DFT (PBEsol) gives Au2CaBaP2 [P-3m1, no. 164] (remark: without LO-TO splitting) a top zone-centre optical mode of 236 1/cm.
r2SCAN meta-GGA predicts that Hf2YN3 [P-3m1, no. 164] (under uniaxial strain of -2% in the [0001] direction) has an average Poisson strain of 0.496 %.